First-principles data

With optB88-vdW on rev-vdW-DF2 geometries, we obtain for an ordered monolayer of the phosphonic acid C6H6F9O3P (R-PO(OH)2 → RPO3H* + ½ H2, R = 1H,1H,2H,2H-perfluorohexyl) on pristine (0001) facet of Co (coverage 2.72 molecules nm⁻², 1 per surface cell) (remark: not checked against measurements; uncertain by about 0.2 μB) a spin moment change Δms of the FM slab on coating of 0.0 μB per molecule.
With LAK with a full core hole on r²SCAN geometries, we obtain for a hydroxyl's O at interstitial H (charge +1) in a-In-Zn-O (cation ratio In:Zn = 1:1) (remark: such values missed their lab check; a learned potential made the glass; some sites aren't minima in HSE06; some sites include a lasting rearrangement of the glass) a mean O K-edge onset energy of the 6 sites coordinated by 1 In and 2 Zn (at a cross section of 0.25 Mb, 1 eV broadening, aligned to the experimental ZnO peak) of 533.50 eV, a 4-site average of the K-shell photoabsorption threshold Eth of O in 3-fold Zn coordination (0.25 Mb crossing, 1 eV smearing, calibrated to the experimental ZnO peak position) of 533.48 eV, a centroid of the O K-edge X-ray absorption spectrum between 528 and 548 eV, broadened by 1 eV, aligned to the experimental peak of ZnO and averaged over 28 sites of 539.34 eV, an O K-edge XANES centroid energy (min. of 28 sites, range 528–548 eV, broadening 1 eV, calibrated to the expt. ZnO peak) of 538.74 eV, a highest O K-edge XAS centroid among 28 sites (528–548 eV window, 1 eV broadening, aligned to the experimental peak of ZnO) of 539.71 eV and a 1σ spread of the O K-edge absorption centroid over 28 sites of 0.24 eV.
With RPBE, we obtain for a non-defective Hf–O bond near the amorphous HfO₂/1L-WS₂ interface (2.2 Å into the amorphous HfO2 from interface 1, total charge 0, reaction: Hf-O + HF → Hf-F + H-O) (remark: one path at one site in one model; a doubtful saddle; no saddle lies above both ends; not checked against measurements) a relative energy of the transition state (zero: separated neutral site and HF gas molecule) of 1.15 eV.
With DFT (PBEsol), we obtain for a lone Mo adatom on Cu(111) with Mo substituting for one in four surface-layer atoms (remark: not checked against measurements; functionals disagree on its spin; the added element's arrangement is assumed) a barrier for replacement of a surface-layer atom by the adatom (exchange process) of 0.739 eV.
Calculations on Al3 V1 (I4/mmm) (tI8 D0₂₂, stretched along [001] under uniaxial stress) with DFT (r2SCAN) (remark: run without spin, though a magnetic state lies lower at the highest stress; past the first instability in r2SCAN) yield a lateral strain ε_lat parallel to [100] at 17.5% axial extension of -1.2 %, a lateral strain ε_lat parallel to [100] at 20% axial extension of -1.3 %, a lateral strain ε_lat parallel to [100] at 22.5% axial extension of -1.4 %, a lateral strain ε_lat parallel to [100] at 25% axial extension of -1.5 %, a lateral strain ε_lat parallel to [100] at 27.5% axial extension of -1.6 % and a lateral strain ε_lat parallel to [100] at 30% axial extension of -1.7 %.
With DFT (r2SCAN), we obtain for an In atom (neighbours O at 2.08, 2.10 and 2.24 Å; H at 1.68 Å; nearest metal In at 3.37 Å; 1.68 Å from the defect) at an O vacancy with one H 2.4 Å away (charge 0; as H on metal; the missing O was bonded to 2 In and 1 Zn; the metals nearest to the vacant site are In at 1.9 Å, In at 2.3 Å, Zn at 2.4 Å, In at 3.2 Å and Zn at 3.3 Å) in a-InGaZnO₄ at a low density of 5.53 g/cm³ (remark: a learned potential made the glass; this form is never the stable one in HSE06) a s-channel spin population in the atom's projector augmented-wave sphere of -0.006 electrons, a p component of the local spin magnetization in the PAW sphere of 0.001 electrons and a local d spin magnetization in the PAW sphere of 0.006 electrons.
Calculations on a tin dopant on a zinc site in Te1 Zn1 (charge state 0, off-center Sn resembling a vacancy-interstitial pair, defect density 1e20 cm⁻³) with PBEsol (partly with r²SCAN force constants) + T-matrix and Boltzmann transport (remark: the same calculation in r2SCAN missed its lab check) yield a mean phonon-defect scattering rate τ⁻¹ at a frequency of 0.5 THz of 0.46 ns⁻¹, a mean phonon-defect scattering rate τ⁻¹ at a frequency of 1 THz of 29 ns⁻¹, a mean phonon-defect scattering rate τ⁻¹ at a frequency of 1.5 THz of 73 ns⁻¹ and a mean phonon-defect scattering rate τ⁻¹ at a frequency of 2 THz of 67 ns⁻¹.
Calculations on a chromium dopant on a tin site in tetragonal rutile SnO₂ (charge state 0, 2 unpaired spins, defect concentration 1e20 cm⁻³, isotropic average) with HSE06 (partly with r²SCAN force constants) + T-matrix and Boltzmann transport (remark: the same calculation in r2SCAN missed its lab check; leaves out scattering by the defect's spin or reorientation) yield a lattice thermal conductivity reduction at room temperature of 16 % and a Δ(1/κ) at room temperature of 3.9 m K/kW.
Calculations on a Ga atom (neighbours O at 1.84, 1.85 and 1.86 Å; H at 1.58 Å; nearest metal Ga at 3.00 Å; 1.58 Å from the defect) at interstitial H (charge -1; as H on metal; nearest metals Ga at 1.6 Å, Zn at 1.9 Å, Ga at 3.0 Å, Ga at 3.2 Å and Ga at 3.2 Å) in a-Ga-Zn-O (cation ratio Ga:Zn = 5:1) with DFT (r2SCAN) (remark: not checked against measurements; a learned potential made the glass; usually not the lowest form at this charge; without the cell's charged background, about 0.2 eV higher per unit of positive charge; with the core hole its sign may differ) yield a ΔEB(Ga 1s, initial state) with respect to the pristine-film Ga average of 0.42 eV and a Ga 1s BE shift (initial state only, same atom, defective minus pristine) of 0.09 eV.
With harmonic transition-state theory on r²SCAN+rVV10//rev-vdW-DF2, we obtain for AlCl₃* → AlCl₂* + Cl* over Al-terminated RuAl(100) in the presence of 1.9 PF₃ per nm² (slab area 1.07 × 10⁻¹⁴ cm² per cell) (remark: the same calculation in rev-vdW-DF2 missed its lab check on clean surfaces' barriers; may be too fast, as any rise to the separated fragments isn't counted) a log10 of the forward rate constant in s⁻¹ at 200 °C of 6.5, a log10 of the forward rate constant in s⁻¹ at 300 °C of 7.6, a log10 of the forward rate constant in s⁻¹ at 400 °C of 8.4 and a log10 of the reactive sticking probability at 300 °C, assuming no blocking by the layer of 0.0.
Calculations on the reaction Zr(NEtMe)4 → Zr(NEtMe)3* + NEtMe* (dissociative adsorption) on bare p(2×2)-reconstructed Si(100) with tilted dimers (simulation box cross-sectional area: 1.18 nm2) with r²SCAN+rVV10 (remark: crowded by its periodic images; the saddle covers only a later part of the step) yield a saddle-point distance R(Zr···Si) of the bond formed in the reaction of 2.87 angstrom, a saddle-point distance R(N···Si) of the bond formed in the reaction of 1.78 angstrom and a TS bond length of the scissile Zr-N bond of 3.18 angstrom.
Calculations on Feᵢ diffusion in bixbyite Y₂O₃ (path: the lowest for long-range travel, charge 0) with DFT (PBEsol) (remark: a rival form or path lies close; the supercell may bias an open shell's anisotropy; not checked against measurements) yield a lowest principal value of the elastic dipole difference, saddle point minus orientation-averaged ground state (positive = expansive) of -4.1 eV, an intermediate principal value of the saddle-point elastic dipole tensor relative to the orientation-averaged ground state (positive = expansive) of 4.4 eV and a largest eigenvalue of ΔPij = Pij(saddle) − ⟨Pij(ground state)⟩ averaged over orientations (positive for lattice expansion) of 6.1 eV.
With LAK on r²SCAN geometries, we obtain for an O atom (neighbours Ga at 1.78 Å (which has 4 O), In at 2.14 Å (4 O), In at 2.16 Å (6 O); 2.72 Å from the defect) at an O vacancy holding one H (charge -1; as H on metal; the missing O was bonded to 3 Ga; nearest metals Ga at 1.6 Å, In at 2.2 Å, Ga at 2.3 Å, Ga at 2.9 Å and Ga at 3.4 Å) in amorphous In-Ga oxide (In:Ga = 1:2) (remark: such values missed their lab check; a learned potential made the glass; metals trap two of the electrons, and in HSE06 such forms are almost never as stable as charge +1) an oxygen-17 quadrupolar coupling C_Q of 4.02 MHz and an asymmetry parameter of the nuclear quadrupole interaction of 0.87.
With optB88-vdW//rev-vdW-DF2, we obtain for N₂ on iridium(111) with a Me-amd precoverage of 2.5 per nm² (1.61 nm² cell, Me-amd: N,N'-dimethylacetamidinate) (remark: the same calculation in rev-vdW-DF2 missed its lab check on clean surfaces; the clean surface's cell may differ in width) a ΔE_ads relative to the clean surface (positive = weaker adsorption) of -0.02 eV.
Calculations on the gas-phase DI process e⁻ + Co(CO)₃(NO) → 2e⁻ + Co(CO)₂(NO)⁺ + CO with CCSD(T)//ωB97X-D3(BJ) (remark: not checked against measurements; some of this molecule's thresholds have a large triples correction) yield a thermodynamic energy threshold E_thr at 0 K of 9.43 eV.
With DFT (r2SCAN), we obtain for Os impurity in C1 W2 (P-31m) (chemical potentials bounded by the elemental phases or spontaneous vacancy formation, competing compounds not considered) (remark: this method missed its lab check) an equilibrium Ea for W-vacancy-assisted diffusion from the ground-state site, W-rich of 3.90 eV and an activation energy for W-vacancy-mediated diffusion at equilibrium under C-rich conditions, referenced to the most stable site of 3.86 eV.